Simulation summary

Q: What does HSE06 on r²SCAN geometries give for cleavage along the (101) plane of O2 Si1 in #92 (α-cristobalite structure, cut between atomic planes 0.43 Å apart, with O outermost on both sides) (remark: not checked against measurements; may depend on the slab's thickness; the slab may have begun to change phase, so it may depend on the thickness; the clean faces are a reconstruction, which may need heat to form)?
A: The work of cleavage into two relaxed (1×1) surfaces is 1.697 J m-2.

Task: estimate the RPBE on rescaled r²SCAN geometries result for cleavage fracture on a (0001) plane decorated with Co_Ru substitutional defects in Ru in #194 (15.79 Co atoms/nm² (1 per primitive in-plane cell), charge-neutral supercell, cleaved between atomic layers 2.13 Å apart) (remark: not checked against measurements).
Answer: ideal work of separation to form two relaxed surfaces 4.17 J m-2

Q: What does PBEsol on rescaled r²SCAN geometries give for cleavage along the (101) plane of O2 Ti1 in #136 (rutile structure, cleaved between atomic layers 0.97 Å apart, both surfaces O-terminated) (remark: not checked against measurements; may depend on the slab's thickness)?
A: The work of cleavage into two relaxed (1×1) surfaces is 2.31 J m-2.

Task: estimate the r2SCAN meta-GGA result for cleavage fracture on a (100) plane decorated with Pd_Mo substitutional defects in Mo in #229 (Pd coverage 2.52 atoms nm⁻² or 1 per 4 primitive 1×1 cells, no net cell charge, cleavage through a 1.58 Å interlayer gap) (remark: not checked against measurements; r2SCAN probably overstates the clean faces' magnetism).
Answer: ideal work of separation to form two relaxed surfaces 5.84 J m-2

Q: What does PBEsol on rescaled r²SCAN geometries give for cleavage through a sheet of Pd on Rh sites in the (111) plane of Rh in Fm-3m (4.0 Pd per nm² or 1 per 4 primitive cells of the plane, neutral cell, cut between atomic planes 2.19 Å apart) (remark: not checked against measurements; may be of another magnetic state)?
A: The ideal work of separation to form two relaxed surfaces is 4.61 J m-2.

Task: estimate the PBEsol on rescaled r²SCAN geometries result for cleavage along the (10-10) plane of C1 Mo1 in #187 (WC structure, interlayer spacing of 1.68 Å at the cleavage plane before separation, one face C-terminated and the other Mo-terminated) (remark: not checked against measurements).
Answer: work of cleavage into two relaxed (1×1) surfaces 6.96 J m-2, rigid decohesion energy (sum over both surfaces, no relaxation) 7.92 J m-2 and peak cohesive stress in unrelaxed cleavage, approximated by the stress at r2SCAN's peak-stress opening 60.9 GPa

Q: What does PBEsol on rescaled r²SCAN geometries give for cleavage along the (100) plane of Ni1 Si1 in #62 (structure type: MnP, cell edges: b < a < c, plane spacing at cut: 0.73 Å, termination: Si (both sides)) (remark: not checked against measurements; may depend on the slab's thickness)?
A: The work of cleavage into two relaxed (1×1) surfaces is 4.89 J m-2.

Q: What does PBEsol on rescaled r²SCAN geometries give for cleavage along the (100) plane of Ni3 Si1 in #221 (L1₂ structure, cleaved between planes 1.73 Å apart, mixed Ni–Si termination on one face and pure Ni on the other) (remark: not checked against measurements; may be of another magnetic state)?
A: The work of cleavage into two relaxed (1×1) surfaces is 5.61 J m-2, the rigid decohesion energy (sum over both surfaces, no relaxation) is 5.81 J m-2 and the peak cohesive stress in unrelaxed cleavage, approximated by the stress at r2SCAN's peak-stress opening is 39.0 GPa.

Task: estimate the r2SCAN meta-GGA result for cleavage on the (111) plane of BeTe in F-43m (with a stepped cut in a cell of 8.01 × 8.01 Å at 60°) (remark: not checked against measurements; may depend on the slab's thickness).
Answer: relaxed W<sub>sep</sub> (two-surface total, lowest-energy r2SCAN geometry found) 1.25 J m-2

Q: What does r²SCAN+rVV10 on r²SCAN geometries give for cleavage along the (111) plane of Al1 N1 in #216 (fracture surfaces ending in Al and N layers respectively, originally 1.89 Å apart) (remark: not checked against measurements; may depend on the slab's thickness)?
A: The work of cleavage into two relaxed (1×1) surfaces is 7.91 J m-2 and the rigid decohesion energy (sum over both surfaces, no relaxation) is 8.64 J m-2.